| Compound | Space group | Case | Functional | Remark | E_f [eV/atom] |
|---|---|---|---|---|---|
| PtPdSi2 | Cc | - | PBE | - | -0.6 |
| GeSnS3Se | P3m1 | - | PBE | doubtful: it includes the strain energy of another functional's geometry | -0.2 |
| ordered Cs0.5Na0.5F | R-3m | - | PBE | - | -2.6 |
| Ba2Hf2As3Br3 | P-6m2 | - | PBEsol | - | -1.2 |
| NbTi2Si6 | C222 | - | BLYP | doubtful: it includes the strain energy of another functional's geometry | -0.2 |
| Ga2NP | P-6m2 | - | PBEsol | doubtful: it includes the strain energy of another functional's geometry | 0.4 |
| Ag2H2OS | Pm | - | PBE | - | -0.3 |
| Ag3AuCu2Sn2 | Amm2 | - | PBE+D3(BJ) | doubtful: it includes the strain energy of another functional's geometry | 0.0 |
| Pb2HfTiO6 | P4/mmm | started as Pmmm | TPSS | doubtful: it includes the strain energy of another functional's geometry | -2.5 |
| InGa3N4 | P-4m2 | - | PBE+D3(BJ) | doubtful: it includes the strain energy of another functional's geometry | -0.5 |
| TiZr2O6 | Immm | - | PBE | - | -3.1 |
| Zr2HfN3 | P-3m1 | - | rev-vdW-DF2 | - | -2.1 |